formula & symmetry & theory & result \\
\hline
C12H12Eu2O16 & P-1 & HSE06 hybrid DFT & theoretical layer band gap 2.81 eV \\
ZnMoTeO6 & P21212 & r²SCAN+rVV10 & theoretical layer band gap 3.37 eV; theoretical layer least direct gap 3.47 eV; theoretical layer band gap with spin-orbit coupling 3.35 eV \\